Within LAK on r²SCAN geometries, ZnSe (F-43m) with Li on 3.12% of the Zn sites (6.9×10²⁰ cm⁻³) (periodic array of neutral dopants, at the undoped r2SCAN lattice, no spin-orbit coupling) (remark: not checked against measurements) is found to have a scattering potential of the dopant for valence band holes (product of cell volume and r.m.s. matrix element, wave vector change 0.55 Å⁻¹, 0.19 eV from the band edge) of 4 eV Å³.
Within HSE06 on r²SCAN geometries, an O atom (bonded to 1 In, 2 Ga and 1 Zn; 2.58 Å from the defect) at interstitial H (charge +1; as a hydroxyl; nearest metals Zn at 2.4 Å, Ga at 2.4 Å, Zn at 2.6 Å, In at 2.7 Å and Ga at 2.8 Å) in non-crystalline In–Ga–Zn oxide with [In]:[Ga]:[Zn] = 1:1:4 (remark: such values missed their lab check; a learned potential made the glass; includes a lasting rearrangement of the glass) is found to have a ¹⁷O quadrupole coupling constant (C_Q) of -2.40 MHz.
Within r2SCAN, Zn_i in amorphous Ru72B28 (largest interstitial voids as initial sites, relaxed, arithmetic mean over sites) (remark: not checked against measurements; a learned potential made the glass; some hops end in hardly any well) is found to have a solution energy at the transition state of the lowest-barrier hop (bulk Zn reference) of 2.21 eV.
Within transition-state theory on HSE06-D3(BJ)//r²SCAN+rVV10 with a ωB97M-V cluster correction, the reaction O-AlEt(OH)* + H2O → O-Al(OH)2* + C2H6 (co-reactant's ligand exchange; following O-H* + AlEt3 → O-AlEt2* + C2H6 and then O-AlEt2* + H2O → O-AlEt(OH)* + C2H6; the grafted Al is bonded to one O and one OH of the surface) on OH-terminated α-cristobalite SiO2(101) with 4.9 OH nm⁻² as single silanols (in-plane supercell area of 1.63 nm²) (remark: r2SCAN+rVV10 missed its lab check on barriers) is found to have a log10 reaction rate (s⁻¹ per free site, from the gas, 1 Torr, 200 °C) of -2.7, a log10 reaction rate (s⁻¹ per free site, from the gas, 1 Torr, 300 °C) of -1.9, a log10 reaction rate (s⁻¹ per free site, from the gas, 1 Torr, 400 °C) of -1.3, a log10(k/s⁻¹) from the adsorbed state at 100 °C of -6.2, a log10(k/s⁻¹) from the adsorbed state at 200 °C of -2.2 and a log10(k/s⁻¹) from the adsorbed state at 300 °C of 0.4.
the gas-phase dissociation Ni(vtms)(CO)3 → Ni(CO)3 + SiMe3(vinyl) (vtms: vinyltrimethylsilane) was studied in r²SCAN-D4//ωB97X-D3(BJ) (remark: not checked against measurements), where its bond dissociation energy D_0 equals 0.99 eV.
Ca on Y's site next to a vacancy of O in cubic Y2O3 in Ia-3 (charge 0, spin 1/2, on the Y site with 6 O at a mean 2.28 Å, about C1 symmetry, nucleus: O with 4 Y at 2.23 to 2.30 Å, 2.23 Å from the atom with the most spin) was studied in PBEsol on HSE06 geometries, where its isotropic part of the ¹⁷O hyperfine tensor equals -8.86 MHz, its ¹⁷O anisotropic hfi parameter (A∥ − a)/2 equals -1.66 MHz, its ¹⁷O nuclear quadrupole coupling e²Qq/h equals -0.77 MHz and its site spin magnetisation (Voronoi-cell integration) equals 0.012 electrons.
Within RPBE//rev-vdW-DF2, the reaction HCOOH* → HCO* + OH* on Mo(110) precovered with 1.8 CH2CHCHCH2 per nm² (1.12 nm² cell) (remark: the layer has a lower arrangement that the search missed) is found to have a forward barrier Ea,fwd, referenced to the adsorbed reactant of 0.17 eV, an activation energy of the reverse reaction from the separately adsorbed products of 1.52 eV and a transition-state energy relative to that on the clean surface, both referenced to the gas phase of 0.09 eV.
A C atom (bonded to 3 H and Al; one of 2 alike) of intact adsorbed AlHMe2 on Ru(0001), with a full layer of H in fcc hollows (coverage 0.99 per nm²) was studied in PBEsol ΔSCF on r²SCAN+rVV10 geometries (remark: its lab check passed, but had no case like this; a bond of the surface opens), where its BE(C 1s) relative to the Fermi edge with single-line experimental calibration equals 282.91 eV.
Within r²SCAN+rVV10, the reaction Mg(C5H5)2(g) → MgC5H5* + C5H5* (dissociative adsorption; MgC5H5 goes to the N atom and C5H5 to the In atom) at two top atoms that face each other across a trough (bare In and bare N) on clean InN(11-20) (1.40 nm² cell) is found to have a Mg-N bond length of the newly formed bond in the product of 2.42 Å and a C-In bond length of the newly formed bond in the product of 2.40 Å.
Within G0W0 from r²SCAN + r²SCAN relaxation energies, As at the Zn position in MgZn7Se8 in F-43m, cubic (ordered-alloy cell, site 4b, Se coordination number 4, mean interatomic distance to these Se atoms 2.47 Å) (remark: the host's gap may be too narrow; not converged with the cell's size; not checked against measurements) is found to have a charge-state transition level (+1/0) referenced to the VBM of 2.07 eV and a charge-state transition level (0/-1) referenced to the VBM of 2.33 eV.
an uncharged 180° domain wall in a CuInP2S6-type monolayer of CuSbP2S6 (started between two rows of mobile ions, two walls per 4 cells) was studied in r²SCAN+rVV10 (remark: not checked against measurements; the wall may be at a saddle, and functionals differ widely), where its domain wall energy (negative if stripe domains are favored) equals -1.71 meV/Å, its DW width, steepest-gradient estimate between rows equals 5.6 Å and its peak polar displacement between the walls normalised to that of the uniformly polarised layer equals 0.98.
Within rev-vdW-DF2, cyclo[CH2CH2CH2CH2CHCH](ads) → cyclo[CH2CH2CH2CHCHCH](ads) + H(ads) on Si-terminated MoSi2(10-11) (hexagonal phase) is found to have a C-H separation at the saddle point for the dissociating bond of 1.81 Å, a magnitude of the imaginary vibrational wavenumber at the saddle point, slab kept rigid of 466 1/cm, a Bader charge on the adsorbate in the transition state (net) of -1.11 e and a ΔZPE‡ (forward) of -0.23 eV.
an interstitial O atom near the interface of HfO2 with GaN(0001) (5.4 Å into the GaN from interface 2, the N face, (000-1), of GaN against HfO2, bonded to 4 Ga at charge +2, bonded to 2 Ga + 1 N at charge 0) was studied in HISS (remark: one site in one model; shallow levels aren't counted; includes a wider rearrangement of the stack; the defect moves or rebonds away from this site), where its stable charge state at the VBM of GaN equals 2 e and its charge state with the lowest formation energy for EF at the CBM of GaN equals 0.00 e.
Within ωB97X-D3(BJ), gaseous Ni(CH3NC(CH3)NCH2)(Me-amd) (Me-amd: N,N'-dimethylacetamidinate) (remark: spin-contaminated) is found to have a dipole moment μ of 2.96 D.
Within rev-vdW-DF2, a single Zn adatom on bare rutile TiO2(110) (non-reacted adsorption configuration) (remark: the same calculation in r2SCAN+rVV10 missed its lab check; depends on the slab's thickness) is found to have an adatom adsorption energy vs. free atom, sign chosen so that positive means bound of 0.29 eV.
a-La2O3/a-HfO2 interface with a nearby oxygen vacancy (with the Fermi level at the a-La2O3 VBM and O2 molecules as reference state, 1.5 Å into a-La2O3 from interface 2, bonds to 1 hafnium and 2 lanthanum) was studied in r2SCAN (remark: one site in one model; not checked against measurements), where its defect formation energy in charge state +1 equals 3.58 eV and its defect formation energy in charge state 0 equals 6.97 eV.
Within optB86b-vdW on r²SCAN geometries, Ni at the Al position in Ru2Al3 in I4/mmm, tetragonal (lowest of the nonequivalent sites, elemental-reference or zero-vacancy-energy bounds for the rich limits, equilibrium with other compounds disregarded) (remark: not checked against measurements) is found to have a defect formation energy of dissolved Ni, Ru-rich chemical potentials, bulk Ni reference of 0.43 eV and a defect formation energy of dissolved Ni, Al-rich chemical potentials, bulk Ni reference of 1.55 eV.
Within DD-PBE0 on HSE06 geometries, Mg on Ga's site next to N on O's site in beta-Ga2O3 in C2/m (charge +3, spin 1/2, on the O site with 3 Ga at a mean 1.91 Å and the Ga site with 6 O at a mean 2.00 Å, about C1 symmetry, nucleus: N with 2 O at 1.34 Å and 1 Ga at 2.17 Å, part of the defect and with the most spin) is found to have an isotropic ¹⁴N hfcc of 46.1 MHz, a dipolar hyperfine coupling T of ¹⁴N (A∥ = A_iso + 2T) of 38.6 MHz, a ¹⁴N nuclear quadrupole coupling constant of 4.42 MHz and a site spin magnetisation (Voronoi-cell integration) of 0.639 electrons.
Within r²SCAN+rVV10//rev-vdW-DF2, the reaction AlH(CH3)2* → AlH(CH3)* + CH3* on Al/Sc-terminated Al3Sc(111) precovered with 8.6 Br per nm² (in-plane cell area 1.16 nm²) (remark: this method puts whole depositions too far uphill; an adsorbed state may be short-lived) is found to have an energy of reaction with all species adsorbed separately of 0.54 eV.
diffusion of Au along the fcc Rh Σ5 (210)[001] symmetric tilt GB was studied in r2SCAN (remark: this method missed its lab check), where its migration energy of the Au–vacancy pair on Rh sites along [001] equals 1.54 eV, its migration energy of the Au–vacancy pair on Rh sites along [1-20] equals 1.71 eV, its Em(Au_i) along [001], interstitial or interstitialcy equals 1.49 eV and its Em(Au_i) along [1-20], interstitial or interstitialcy equals 2.06 eV.
Si/Ti-terminated Ti5Si3(0001) with F in a subsurface interstitial position (most favorable subsurface site in the 2.15–4.3 Å depth range for the most weakly adsorbed atom at a coverage of 10.4 F atoms per nm² (5 per supercell), the rest left on the surface) was studied in rev-vdW-DF2 (remark: this method missed its lab check on pure metals; reference state: metastable, as a structure with one of the layer's atoms under the surface lies lower), where its relative energy vs. surface F equals -0.95 eV.
a capacitor stack at 0 V (film: wurtzite Ga0.67Sc0.33N (0001), both electrodes: W-terminated WN (0001)) (8 cation planes thick, ordered alloy with zigzag chains of the rarer cation, NiAs-type WN strained to fit the film, single domain, at the interface that the polarization points toward) was studied in r²SCAN+rVV10 (remark: not checked against measurements; an interface reacted; the film reconstructed here), where its density of atomic contacts across the interface between film-side N and electrode-side W equals 31.7 per nm², its shortest N(film)–W(electrode) distance equals 2.03 Å, its average N–W contact length (N in the film, W in the electrode) equals 2.05 Å, its density of atomic contacts across the interface between film-side Ga and electrode-side W equals 14.1 per nm², its shortest Ga(film)–W(electrode) distance equals 2.60 Å and its average Ga–W contact length (Ga in the film, W in the electrode) equals 2.86 Å.
a single Bi adatom at an A step (with a square microfacet) of Re(0001) was studied in transition-state theory on r²SCAN+rVV10 (remark: this method missed its lab check on barriers; only a scale, as the barrier is under 3 kT), where its hop frequency per pathway on the terrace at 25 °C equals 1.2e+11 s⁻¹, its hop frequency per pathway on the terrace at 100 °C equals 1.7e+11 s⁻¹, its hop frequency per pathway on the terrace at 250 °C equals 2.6e+11 s⁻¹ and its hop frequency per pathway on the terrace at 400 °C equals 3.3e+11 s⁻¹.
Within RPBE//rev-vdW-DF2, the reaction (MeCp)* → cyclo[C(CH2)CHCHCHCH]* + H* on Al-terminated D023-ZrAl3(110) (remark: not checked against measurements) is found to have an energy of reaction with all species adsorbed separately of 0.45 eV.